Crystal	Space group	System	Method	Remark	Result
the transition state of the gas-phase ligand exchange WH(O)F3 + BH3 → WH2(O)F2 + BH2F	-	singlet path, step 2 of 2	ωB97X-D3(BJ)	-	B–F separation for the bond created by the reaction 1.34 angstrom; Mayer bond order of the new B–F bond made by the reaction 1.04
formation of Cd(OH)2(H2O)2 and TeH2 from H2O and Cd(OH)(TeH)(H2O)2 in aqueous solution	-	un-ionized molecules at 1 M in pure water, without explicit solvation	r2SCAN-D4/SMD//B3LYP-D4	checked against only a few measurements	ΔG of reaction (25 °C) 99.2 kJ/mol
the aqueous equilibrium [Mn(C2H8N2)(H2O)4]²⁺ + C2H8N2 ⇌ [Mn(C2H8N2)2(H2O)2]²⁺ + 2 H2O	-	ligand, in any protonation state: ethylenediamine	ωB97M-V/C-PCM//B3LYP-D4 with no outer waters	the same calculation in ωB97M-V/SMD missed its lab check	binding constant expressed as log10 K at 25 °C 9.6
reaction in which H2SO5 oxidises the Ge–Ge bond of the germanium model fragment GeH(GeH3)2-GeH3 in an aqueous medium	-	3 extra explicit H2O, preassociated etchant at 1 mol/L, concerted oxidation	PBE0-D3(BJ)/SMD//B3LYP-D4	this method missed its lab check; the change with temperature is unreliable; B3LYP-D4 and ωB97M-V disagree, so the saddle may be misplaced; ωB97M-V's barriers for Ge and SiGe are far above those from measured etch rates	log10 of the reaction rate per bond in 1/s from the Eyring equation at 80 °C with the preassociated etchant complex at 1 M -5.7; log10 of the reaction rate per bond in 1/s from the Eyring equation at 130 °C with the preassociated etchant complex at 1 M -4.5
sublimation 1/2 Zn2(C6H19N4Si)2(hmds)2(s) → ZnC12H37N5Si3(g) (C6H19N4Si has SMILES CN(C)[Si]([NH-])(N(C)C)N(C)C)	-	P21/c phase, molecular solid, 2 formula units in each primitive cell	r2SCAN+rVV10//rev-vdW-DF2	the same calculation in rev-vdW-DF2 missed its lab check on differences between like compounds	static energy of sublimation ΔE_sub, phonons and molecular vibrations excluded 174.0 kJ/mol; ΔH_sub(298 K) estimated as ΔE_static − 2RT 169.0 kJ/mol
HBr/α-MoO3(010) adsorption system (3.1 molecules nm⁻², initially clean surface)	-	reaction HBr(g) → HBr(surface, split or whole), lateral cell area of 1.29 nm²	rev-vdW-DF2//r2SCAN+rVV10	not checked against measurements; a rebuilt layer, which a real surface needn't reach; the slab may be too thin	avg. reaction energy, zero to current coverage -0.36 eV; mean reaction energy between 1.5 nm⁻² and this coverage -0.55 eV
bare AlN(10-10) slab	-	etch step *NH2 + *NH → *N + NH3(g) (NH3 forming from NH2 and a neighbouring NH; once the site has reacted with 3 HBr), periodic slab with a lateral area of 0.93 nm²	r2SCAN+rVV10	not checked against measurements; other bonds change too; the initial surface may have a lower form	reaction energy (to the separated products, at the best site found) 3.96 eV
cubic NbC	Fm-3m, cubic	vacancy-assisted Mn migration, substituting for Nb, as a complex with a vacant Nb site	r²SCAN	-	Bader charge of Mn in the lowest-energy configuration 1.30 e; Mn magnetic moment in the lowest-energy configuration 3.08 μB; relaxation volume in the lowest-energy state -5.8 Å³; shortest Mn-C distance in the lowest-energy state 2.09 angstrom
O vacancy defect near the interface of an amorphous Al2O3 film with a β-Ga2O3(-201) substrate	-	1.1 Å into β-Ga2O3 from interface 1, site bonded to 3 Ga	TASK	one site in one model; shallow levels aren't counted	stable charge with the Fermi level at the VBM of β-Ga2O3 2 e; most stable charge state q with Fermi level at the conduction-band minimum of β-Ga2O3 0.00 e
the gas-phase reaction Ir(iPr-amd)(chd) + H2 → IrH(chd) + HiPr-amd	-	chd: 1,3-cyclohexadiene, iPr-amd: N,N'-diisopropylacetamidinato	transition-state theory on r2SCAN-D4//PBE0-D3(BJ)	not checked against measurements; the saddle lies below the separated products; oxidative addition wasn't searched	log10(k′/s⁻¹), with k′ the pseudo-first-order rate constant at 100 Pa co-reactant and 300 °C -2.4; log10(k′/s⁻¹), with k′ the pseudo-first-order rate constant at 100 Pa co-reactant and 400 °C -0.3
bare Mo(110)	-	band of the C-H stretch of CH3 bonded to N (the higher in wavenumber of 2 such; 2 modes per cell) at the reacting site before the step NMe2* → MeN=CH2* + H* (earlier: NMe2 is adsorbed alone), 1.1 nm² cell	rev-vdW-DF2	such values missed their lab check in r2SCAN+rVV10	harmonic vibrational frequency (intensity-weighted average) 2897 1/cm
α-cristobalite SiO2(101) with 4.9 single silanols per nm²	-	band of the Si-O stretch of OH bonded to Si (mixed with the bend of OH bonded to Si; motion of the slab's own bonds; the lower in wavenumber of 2 such; 2 modes per cell) at the reacting site after the step O-HfBr3* + H2O → O-HfBr2(OH)* + HBr (earlier: HfBr4 binds at O-H and loses Br as HBr), 1.6 nm² cell	rev-vdW-DF2	not checked against measurements; the product may have lower forms	IR intensity per cell with the field normal to the surface 180 km/mol
tantalum at a Σ7 (321)[-111] symmetrical tilt grain boundary in face-centered cubic iridium	-	substitutional (Ir replaced), solute loading 3.62 atoms per nm²	PBEsol + Landauer transport	the same calculation in r2SCAN missed its lab check on pure metals' clean boundaries; may not be converged	ΔRA relative to the clean boundary 0.103 fΩ m²; ASR (area-specific resistance) 0.827 fΩ m²; mean reflection coefficient for electrons 62.5 %; conductance per area from the Landauer formula 0.7559 ×10¹⁵ S/m²
amorphous ternary oxide containing gallium and zinc in a mole ratio of 1 to 5	-	Zn atom (bonded to 3 O; 3.49 Å from the defect) at an O vacancy holding one H (charge +1; as H on metal; the missing O was bonded to 4 Zn; nearest metals Zn at 1.8 Å, Zn at 1.9 Å, Zn at 2.6 Å, Zn at 2.7 Å and Zn at 3.1 Å)	HSE06 on r2SCAN geometries	such values missed their lab check; a learned potential made the glass	C_Q (e²qQ/h) of ⁶⁷Zn 53.1 MHz
amorphous mixed oxide of indium, gallium and zinc in the atomic proportions 2:1:3	-	13 O atoms (those within 4 Å of the defect) at interstitial H (charge -1; as H on metal; nearest metals Zn at 1.6 Å, In at 1.9 Å, Zn at 2.4 Å, Zn at 2.5 Å and Ga at 2.9 Å)	r²SCAN	not checked against measurements; a learned potential made the glass; usually not the lowest form at this charge; without the cell's charged background, about 0.2 eV higher per unit of positive charge	average initial-state O 1s core-level binding energy shift relative to the same atoms in the defect-free structure -0.12 eV
amorphous mixed oxide of indium, gallium and zinc in the atomic proportions 1:4:1	-	O atom (bonded to 1 In and 2 Ga at 1.84 to 2.19 Å), pristine structure from quench run 4	LAK on r2SCAN geometries	such values missed their lab check; a learned potential made the glass	¹⁷O quadrupolar coupling constant C_Q 4.47 MHz
pristine (10-10)-oriented slab of wurtzite-phase ZnO	-	C atom (in C2H5S; bonded to 2 H, C and S) of reacted EtSH (split into C2H5S (on Zn) and H (on O)), surface coverage 0.75 nm⁻²	r2SCAN ΔSCF on r2SCAN+rVV10 geometries	not checked against measurements; other products may be lower	C 1s chemical shift relative to C bonded to 2 H, C and S in gas-phase ethyl mercaptan -1.26 eV; initial-state part of the C 1s shift (relative to C bonded to 2 H, C and S in gaseous EtSH) 0.17 eV; final-state (screening) part of the C 1s shift (relative to C bonded to 2 H, C and S in gaseous EtSH) -1.43 eV
GaAs	-	As–C defect pair (As_Ga–C_As), charge 0, C3v symmetry, local vibrational mode: the 2nd highest of 2	PBEsol at r2SCAN's lattice	-	ω_harm (64-site cell, 1 k-point) 450 1/cm
ferroelectric orthorhombic HfO2	-	Hf-site W (W_Hf), spin-polarized, total moment 1 μB at charge state -3 and 0 μB at charge state -4	DD-r2SCAN	such values missed their lab check	vertical photoionization energy for electron emission from charge state -4 2.15 eV; E_em^vert (h⁺ capture, initial q = -4) 4.72 eV
orthorhombic Sc3OsC4	Immm, orthorhombic	-	r²SCAN	not checked against measurements; the lattice has imaginary phonons at 295 K in one or more functionals	C s-orbital share of the PDOS at E_F 1 %; C-p fraction of the projected DOS at the Fermi energy 37 %
organosilicate glass (SiCOH) with one methyl group to three Si (modelled as Si30C10O55H30)	-	reaction Si-O + CH3OH → Si-OCH3 + H-O of one molecule with one Si-O bond, at one 1.62 Å bond picked as typical, with the attacked Si bonded to 4 O, and the leaving O to 2 Si at an angle of 136° to the bond	rev-vdW-DF2 on r2SCAN+rVV10 geometries	not checked against measurements; the glass is a bond-switching model	reactant complex energy with respect to the isolated molecule and the empty glass 0.07 eV
Pt transport along the coincidence interface of Cu(111) with β-Si3N4(0001)	-	9:1 supercell match, relative rotation 0°, with the strain (-0.3% and -0.3%) applied to Si3N4	GGA-PBEsol	the same calculation in r2SCAN missed its lab check; an idealized interface	ΔE for moving the solute from its most stable bulk Cu site to the segregation site (negative = downhill) -0.15 eV
stack of α-In2Se3 (fourfold side up), α-In2Se3 (fourfold side down) and α-In2Se3 (fourfold side down) (bottom to top) in AcBbA BcCaB CaAbC stacking	-	stacking notation starts at the bottom, capitals mark anions	rev-vdW-DF2	not checked against measurements; rough, as the gap is nearly or fully closed; sensitive to the choice of valence shells	layer-layer binding energy per vdW interface 16.76 meV/Å^2
thermal ALD of Ru on Ru(10-11) from Ru(PhEt)(chd), then O2, then H2	-	doses: 10 Pa for 2 s then 100 Pa for 10 s then 100 Pa for 10 s, with 5 s purges, PhEt: ethylbenzene, chd: 1,3-cyclohexadiene	a mean-field microkinetic model on rev-vdW-DF2 (worse than guessing on published processes)	this model missed its lab check; the model has no sink for the precursor's carbon, so any that stays limits growth; saturation is unsure, as dense layers rebuild the surface; no growth of Ru; that may be false, as this functional puts deposition too far uphill	net per-cycle Ru growth at 100 °C 0.15 atoms/nm²